Calculated properties

formula	symmetry	functional	remark	formation enthalpy [eV atom⁻¹]	measured
trigonal aluminum gallium phosphide (AlGaP2)	P3m1, No. 156	DFT-PBEsol	-	-0.49	-
FeGa2	P4/mmm	MACE-MPA-0 (machine-learned potential)	-	-0.14	-
cubic tin oxide (SnO)	Fm-3m, No. 225	DFT-PBE	-	-0.85	SnO (P4/nmm): formation enthalpy -285.8 kJ/mol (298 K)
YCu2Ge2	I4/mmm	DFT-PBEsol	-	-0.56	-
monoclinic hafnium niobium titanium carbide (HfNb2TiC4)	C2/m, No. 12	DFT-PBE	doubtful: it includes the strain energy of another functional's geometry	-0.79	-
monoclinic Si6Ge5Sn	Cm, No. 8	PET-OMAD-S (machine-learned potential)	-	0.04	-
hexagonal bismuth vanadium sulfide (BiVS4)	P-6m2, No. 187	PBE+D3(BJ)	-	-0.34	-
triclinic CdAl2Se2Te2	P1, No. 1	PET-OMAD-S (machine-learned potential)	-	-0.54	-
cubic Ga4As3P	P-43m, No. 215	PBE+D3(BJ)	-	-0.34	-
Cu3PS4	Pm	DFT (LDA)	-	-0.34	-
cubic Zn2SSe	F-43m, No. 216	PBE+D3	doubtful: it includes the strain energy of another functional's geometry	-0.77	-
hexagonal InPGe	P6_3/mmc, No. 194	PET-OMat-S (machine-learned potential)	doubtful: it relaxed to a cell whose proportions differ from the given one's by over 8%	0.28	-
orthorhombic Sn2Si3CGe4	Imm2, No. 44	SCAN	doubtful: it includes the strain energy of another functional's geometry	0.31	-
monoclinic lithium vanadium fluoride (Li3VF6)	P2_1/c, No. 14	PBE+U	-	-3.21	-
monoclinic SiGe	Pm, No. 6	DFT (LDA)	-	0.02	-
monoclinic CrGa4 intermetallic	C2/m, No. 12	PET-OMat-S (machine-learned potential)	doubtful: it relaxed to a cell whose proportions differ from the given one's by over 8%	0.07	-
monoclinic cadmium zinc oxide (CdZn3O4)	Cm, No. 8	SevenNet-l3i5 (machine-learned potential)	-	-1.31	-
tetragonal MoNbCN	P4/mmm, No. 123	DFT-PBE	-	-0.43	-
AgPt	P3m1	vdW-DF-cx	doubtful: it includes the strain energy of another functional's geometry	0.02	-
tetragonal PbTiO2S	P4/mmm, No. 123	MACE-MPA-0+D3(BJ) (machine-learned potential)	-	-1.90	-
orthorhombic GaAl2 intermetallic	Cmcm, No. 63	WC	doubtful: it includes the strain energy of another functional's geometry	0.03	-
orthorhombic SnHf2SiO8	Pmmm, No. 47	DFT-PBEsol	-	-2.80	-
rhombohedral La2Au4AgAl intermetallic	R-3m, No. 166	DFT-PBE	-	-0.63	-
hexagonal niobium molybdenum nitride (NbMoN2)	P-6m2, No. 187	DFT-PBEsol	-	-0.89	-